Calculated properties

Q: What does r2SCAN with HSE06 band edges give for a rhenium dopant on an aluminum site (ReAl) in YAl3N4 (No. 8) (ordered alloy, Wyckoff position 2a, coordinated by 4 N at an average distance of 1.96 Å)?
A: The highest stable charge is 4 e.

Task: estimate the hybrid DFT (HSE06) result for Zr on Sb's site in orthorhombic Sb2Se3 (Pnma) (on the 4c site with 5 Se neighbours at a mean 2.84 Å) (remark: this method missed its lab check).
Answer: highest stable charge 1 e and lowest stable charge -1 e

Q: What does r2SCAN with HSE06 band edges give for K on Ti's site in rhombohedral BaTiO3 (R3m) (remark: a charge may not be stable; a further charge may be stable)?
A: The highest stable charge is 1 e.

Q: What does r2SCAN with HSE06 band edges give for a cadmium dopant on a zirconium site (CdZr) in ordered Hf0.5Zr0.5O2 (No. 2) (chemically ordered alloy) (remark: a further charge may be stable)?
A: The highest stable charge is -1 e and the lowest stable charge is -2 e.

Task: estimate the DD-RSH-CAM result for interstitial Si in stibnite Sb2S3 (Pnma) (remark: a further charge may be stable; a lower state may be missing; this method missed its lab check).
Answer: highest stable charge 4 e and lowest stable charge 0.00 e

Q: What does r2SCAN+rVV10 with HSE06 band edges give for Pt on Cd's site in Mg3CdTe4 (P-43m) (an ordered alloy)?
A: The highest stable charge is 1 e and the lowest stable charge is -2 e.

Q: What does r2SCAN with HSE06 band edges give for a rhodium dopant on a cerium site (RhCe) in ceria (cerium(IV) oxide) (No. 225) (remark: a charge may not be stable; a further charge may be stable)?
A: The highest stable charge is 7 e.

Task: estimate the DD-RSH-CAM result for a sulfur dopant on a selenium site (SSe) in ordered Mg0.5Zn0.5Se (No. 115) (chemically ordered alloy) (remark: a charge may not be stable; a further charge may be stable).
Answer: highest stable charge 2 e and lowest stable charge 0.00 e

Q: What does hybrid DFT (HSE06) give for a germanium dopant on a molybdenum site (GeMo) in 2H-molybdenum(IV) telluride?
A: The highest stable charge is 1 e.

Task: estimate the hybrid DFT (HSE06) result for a barium dopant on an aluminum site (BaAl) in ordered In0.25Al0.75As (No. 215) (chemically ordered alloy) (remark: not checked against measurements).
Answer: highest stable charge 1 e and lowest stable charge -1 e

Task: estimate the hybrid DFT (HSE06) result for an iron dopant on a titanium site (FeTi) in lead zirconate titanate 50/50 (No. 160) (remark: a further charge may be stable; this method missed its lab check).
Answer: highest stable charge 1 e

Task: estimate the DD-RSH-CAM result for a titanium interstitial (Ti_{i}) in hafnon (hafnium(IV) silicate) (remark: a lower state may be missing; a further charge may be stable; this method missed its lab check).
Answer: highest stable charge 4 e

Task: estimate the r2SCAN with HSE06 band edges result for a silver dopant on a lithium site (AgLi) in ferroelectric lithium metatantalate (No. 161) (remark: a further charge may be stable).
Answer: highest stable charge 4 e and lowest stable charge 0.00 e

Q: What does hybrid DFT (HSE06) give for a rhenium dopant on an aluminum site (ReAl) in magnesium aluminium oxide spinel (No. 227)?
A: The highest stable charge is 3 e.

Q: What does hybrid DFT (HSE06) give for a tantalum interstitial (Ta_{i}) in luzonite Ga0.75Al0.25As (chemically ordered alloy) (remark: a lower state may be missing; this method missed its lab check)?
A: The highest stable charge is 2 e and the lowest stable charge is 0.00 e.

Task: estimate the hybrid DFT (HSE06) result for a ruthenium dopant on a magnesium site (RuMg) in ordered Mg0.125Zn0.875Se (No. 216) (chemically ordered alloy).
Answer: highest stable charge 2 e and lowest stable charge -1 e

Q: What does hybrid DFT (HSE06) give for a phosphorus dopant on a selenium site (PSe) in ordered Mg0.25Zn0.75Se (No. 215) (chemically ordered alloy) (remark: not checked against measurements)?
A: The highest stable charge is 1 e and the lowest stable charge is -1 e.

Q: What does hybrid DFT (HSE06) give for a sodium dopant on an aluminum site (NaAl) in ordered AlSb0.5As0.5 (No. 115) (chemically ordered alloy) (remark: a further charge may be stable)?
A: The highest stable charge is 0.00 e and the lowest stable charge is -2 e.

Q: What does hybrid DFT (HSE06) give for Co on As's site in monoclinic As2Se3 (P21/c) (on the 4e site with 3 Se neighbours at a mean 2.42 Å) (remark: a charge may not be stable; a further charge may be stable; this method missed its lab check)?
A: The highest stable charge is 2 e.

Q: What does DD-RSH-CAM give for a cadmium dopant on a germanium site (CdGe) in rutile germanium oxide (remark: a further charge may be stable)?
A: The highest stable charge is 0.00 e and the lowest stable charge is -2 e.

Task: estimate the DD-RSH-CAM result for a palladium dopant on a scandium site (PdSc) in ordered Sc0.125Al0.875N (No. 8) (chemically ordered alloy) (remark: a charge may not be stable; the carriers may be the host's own).
Answer: highest stable charge 3 e

Task: estimate the DD-RSH-CAM result for Al on Pb's site in rock-salt PbSe (Fm-3m) (remark: this method missed its lab check).
Answer: highest stable charge 1 e and lowest stable charge 0.00 e

Task: estimate the r2SCAN with HSE06 band edges result for a silicon dopant on an oxygen site (SiO) in bixbyite scandium(III) oxide (remark: a further charge may be stable).
Answer: highest stable charge 6 e and lowest stable charge -2 e

Task: estimate the DD-RSH-CAM result for a rhenium dopant on an indium site (ReIn) in ordered In0.25Al0.75P (No. 215) (chemically ordered alloy).
Answer: highest stable charge 2 e and lowest stable charge -1 e